Simulation summary

Calculations on holes in NaMgH3 in Pnma with r2SCAN + SOC yield a highest power factor over relaxation time (with a coefficient of at least 100 microvolt per K, 300 K) of 5.7 ×10¹⁰ W/(m K² s). With r2SCAN+rVV10, we obtain for Al1 Au1 Se2 in Ibam, orthorhombic (at 600 K) a lattice thermal conductivity within one 100 nm grain (a) of 1.3 W/(m K), a lattice thermal conductivity within one 100 nm grain (b) of 0.41 W/(m K) and a lattice thermal conductivity within one 100 nm grain (c) of 2.4 W/(m K). Calculations on mobile electrons in Br1 H1 K2 O1 in P2_1/m, monoclinic with HSE06 + SOC yield a Seebeck coefficient at 600 K (doping 1e+18 per cm³) of -473 μV/K, a Seebeck coefficient at 600 K (doping 1e+19 per cm³) of -278 μV/K and a Seebeck coefficient at 600 K (doping 1e+20 per cm³) of -110 μV/K. With r²SCAN, we obtain for Ba1 N2 Si1 in Cmce, orthorhombic (at 300 K) a lattice thermal conductivity within one 100 nm grain (a) of 7.3 W/(m K), a lattice thermal conductivity within one 100 nm grain (b) of 2.2 W/(m K) and a lattice thermal conductivity within one 100 nm grain (c) of 6.8 W/(m K).